Calculated properties

gaseous SnH3I, name: trihydridoiodotin; ωB97X-D3(BJ); ZPE 0.581 eV; minimum harmonic frequency ω_min 228 1/cm; highest harmonic vibrational frequency 2012 1/cm
H interstitial in amorphous In-Zn-O (In:Zn = 5:1), 174-atom cell, configuration 6, Fermi energy at the conduction band edge, ½H2 reference; DD-PBE0 (remark: a learned potential made the glass; not checked against measurements; includes a lasting rearrangement of the glass); energy of formation at the most favourable site as a hydroxyl group with two neighbouring trapped electrons (charge -1) 0.45 eV
2H-tungsten disulfide, interstitial Al atom (Al_i); r2SCAN+rVV10 with HSE06 band edges (remark: a lower state may be missing); (+/2+) defect level above the top of the valence band 0.41 eV; (+/2+) defect level below the bottom of the conduction band 1.17 eV
bare NiSi(010), in the setting Pnma, whose b is the shortest axis, surface Ni atom (bonded to 4 Si, and to Ga of the adsorbate; 0.1 Å above the adsorbate-free surface's top heavy atom) beside reacted GaEt3 (split into C2H5Ga (on Ni) and 2 × C2H5 (on Si)), coverage 0.89 per nm²; PBEsol ΔSCF on r2SCAN+rVV10 geometries (remark: its lab check passed, but had no case like this; the thin slab distorts; the surface is metastable, as it has a lower form; its calibration, in a metal, may not carry over; other products may be lower); binding energy of the Ni 2p3/2 photoemission line (zero at the Fermi level, calibrated using one measured line) 853.25 eV